Calculated properties

W3Mo5N8 (P-3m1), -3% biaxial strain in the (0001) plane; DFT-PBEsol; density of states within about 0.4 eV of the Fermi level 0.373 states/eV per atom; energy relative to the unstrained cell 48.19 meV/atom; mean in-plane stress, positive in tension -26.59 GPa
BaYO₃ (Imma, No. 74); DFT-PBE; density of states within about 0.2 eV of the Fermi level 1.386 states/eV per atom